Crystal  Symmetry  System  Functional  Remark  Result  measured
cubic NbP  Fm$\bar{3}$m, no. 225  -  r2SCAN+rVV10  -  density 6.37 g/cm³; energy above competing phases 406 meV/atom; cohesive energy 5.88 eV/atom; states at Fermi level 0.69 per eV per atom  NbP (tetragonal, I41md): density = 6.5 g/cm³ (298 K)
monoclinic TlAsO$_2$  C2/c, no. 15  -  HSE06  -  theoretical least direct gap 2.95 eV  -
orthorhombic GaOBr  Pca2$_1$, no. 29  -  r2SCAN+rVV10  -  theoretical band gap 2.5 eV  -
IrB3S3  Cm  compare: mixture  LDA  -  volume in LDA 11.69 Å³ per atom; formation energy in LDA -0.398 eV per atom  -
AlIn$_3$As$_4$ grown cation-first on AlGaSb$_2$ that is strained by −0.5%  -  -  VASP (LAK)  positive if it keeps its carrier in the second material  valence band offset 0.530 eV; conduction band offset -0.413 eV  -
HfN on nitride planes Al·Al·Al·Al·Al·In·Al on GaN at +0% strain, In in channel plane 5  -  -  Ours   (LDA)  planes in order from the GaN  sheet density 9.87 10¹²/cm²; least buckling of a nitride plane 0.55 Å; depth of the electron gas 9.71 Å; subband splitting 0.850 eV  -
tetragonal Ti$_4$Re$_2$Hg  P4/nmm, no. 129  -  HSE06  -  theoretical band gap 0.0 eV  -
IrInSn  Fddd  -  r²SCAN  -  formation energy -0.2 eV/atom  -
rhombohedral CsMgH$_3$  R$\bar{3}$m, no. 166  -  r²SCAN  -  binding energy of a hydrogen-like donor 108.60 meV; orbital radius of a hydrogen-like donor 8.4 Å; static permittivity that screens a point charge 7.9  -
monoclinic Na$_3$RhF$_6$  P2$_1$/c, no. 14  -  r2SCAN+rVV10  -  theoretical band gap 2.8 eV  -
trigonal Na$_2$Th$_5$(CN$_2$)$_2$N$_6$  P$\bar{3}$m1, no. 164  -  r²SCAN  -  mean surface energy of the equilibrium shape 0.53 J/m²; share of the equilibrium shape on its main form of face 54 %; flatness of the equilibrium shape 2.52; elongation of the equilibrium shape 1; sphericity of the equilibrium shape 0.74; formation energy of a 5 nm particle -1.272 eV per atom  -
rhombohedral MgAl$_2$Se$_4$  R$\bar{3}$m, no. 166  (0001) facet  r2SCAN+rVV10  -  surface energy 0.1 J/m2  -
5 micron film of 2H-GaN with a doping level of 1e17/cm³  -  -  GGA-PBEsol  -  energy above the binaries 0.0 meV per atom  -
rhombohedral ordered ZnTe$_{0.5}$Se$_{0.5}$  R3m, no. 160  -  HSE06  -  theoretical least direct gap 1.55 eV  ZnTe0.5Se0.5 (alloy, F-43m): band gap = 2.12 eV
tetragonal InCl  P4/nmm, no. 129  -  r2SCAN+rVV10  -  theoretical least direct gap 2.47 eV  -
anticotunnite Rb$_2$S  -  -  HSE06  -  theoretical band gap 3.1 eV  -